Calculated properties

## FeMnSSe(11-20) surface in R3m, no. 160, d_slab = 7.0 Å
DFT (r2SCAN) results
N(E) within ~0.2 eV of EF: 0.499 states/eV per atom
spin polarization ratio near the Fermi energy: 32.76 %
largest local magnetic moment (spin contribution): 3.677 μ_B

## Cu3InO2 in R-3m, no. 166
DFT-PBEsol results
remark: doubtful
N(E) within ~0.2 eV of EF: 0.046 states/eV per atom

## B2 cobalt monoaluminide(110) surface in Pm-3m, no. 221, d_slab = 8.0 Å
DFT-PBE results
N(E) within ~0.2 eV of EF: 0.703 states/eV per atom

## Cu2Si2Th(100) surface in I4/mmm, no. 139, d_slab = 6.1 Å
DFT (r2SCAN) results
remark: doubtful
N(E) within ~0.2 eV of EF: 0.590 states/eV per atom

## LaMnSi2(001) surface in Cmcm, no. 63, d_slab = 4.0 Å
RPBE results
N(E) within ~0.2 eV of EF: 0.576 states/eV per atom
spin polarization ratio near the Fermi energy: -16.74 %
largest local magnetic moment (spin contribution): 3.443 μ_B

## Sr2Pt2Cd in Immm, (100) surface, 6.8 Å film
DFT-PBE results
N(E) within ~0.2 eV of EF: 0.341 states/eV per atom

## Ge2NiTi in Pmn21, no. 31
DFT-PBE results
N(E) within ~0.2 eV of EF: 0.412 states/eV per atom

## CrSi in P213
DFT (LDA) results
N(E) within ~0.2 eV of EF: 1.059 states/eV per atom

## RuVO4 in Cmmm
optB88-vdW results
N(E) within ~0.2 eV of EF: 0.565 states/eV per atom

## ordered Hf0.5Zr0.5SeTe in Pm, no. 6
DFT (LDA) results
N(E) within ~0.2 eV of EF: 0.220 states/eV per atom

## AgNi, slab model of the (110) surface, ~8 Å thick, outermost Ag replaced by Au
WC results
N(E) within ~0.2 eV of EF: 1.412 states/eV per atom
spin polarization ratio near the Fermi energy: -70.35 %
largest local magnetic moment (spin contribution): 0.467 μ_B

## BiMg3(111) surface in Pm-3m, no. 221, d_slab = 15.8 Å
PBEsol+D3(BJ) results
remark: doubtful
N(E) within ~0.2 eV of EF: 0.462 states/eV per atom

## tungsten digermanide(001) surface in I4/mmm, no. 139, d_slab = 16.4 Å
PW91 results
N(E) within ~0.2 eV of EF: 0.610 states/eV per atom

## AgW2(010) surface in Fmmm, no. 69, d_slab = 11.1 Å
DFT-PBE results
N(E) within ~0.2 eV of EF: 0.743 states/eV per atom

## C3TaZr2(10-10) surface in P-3m1, no. 164, d_slab = 8.4 Å
DFT-PBEsol results
N(E) within ~0.2 eV of EF: 0.398 states/eV per atom

## CoFe(001) surface in Cmme, no. 67, d_slab = 7.9 Å
DFT-PBEsol results
N(E) within ~0.2 eV of EF: 1.385 states/eV per atom
spin polarization ratio near the Fermi energy: -72.60 %
largest local magnetic moment (spin contribution): 2.578 μ_B

## ordered Ta0.5Nb0.5C in P-3m1, no. 164
DFT (LDA) results
N(E) within ~0.2 eV of EF: 0.449 states/eV per atom
avg. Fermi velocity vF: 4.317 10⁵ m/s

## VNbO4 in P21/c, (010) surface, 7.1 Å film
DFT-PBE results
N(E) within ~0.2 eV of EF: 0.541 states/eV per atom
spin polarization ratio near the Fermi energy: 66.00 %
largest local magnetic moment (spin contribution): 1.592 μ_B

## alpha-O4Sr2V(001) surface, d_slab = 12.6 Å
DFT (r2SCAN) results
N(E) within ~0.2 eV of EF: 0.334 states/eV per atom
spin polarization ratio near the Fermi energy: 97.97 %
largest local magnetic moment (spin contribution): 0.985 μ_B

## AlCoNi(11-20) surface in P3m1, no. 156, d_slab = 6.5 Å
DFT-PBE results
N(E) within ~0.2 eV of EF: 1.067 states/eV per atom
spin polarization ratio near the Fermi energy: -39.26 %
largest local magnetic moment (spin contribution): 1.492 μ_B

## AlCuGa(110) surface in F-43m, no. 216, d_slab = 12.2 Å
DFT-PBEsol results
remark: doubtful
N(E) within ~0.2 eV of EF: 0.327 states/eV per atom

## MoReS6W in Cm, no. 8, 2D sheet, 2 layers thick
rev-vdW-DF2 results
N(E) within ~0.2 eV of EF: 0.499 states/eV per atom

## Au3CuSn4 in C2/m, (100) surface, 16.2 Å film
PW91 results
N(E) within ~0.2 eV of EF: 0.431 states/eV per atom

## NiIn2 in I4/mcm, (101) surface, 10.5 Å film
DFT-PBE results
remark: doubtful
N(E) within ~0.2 eV of EF: 0.607 states/eV per atom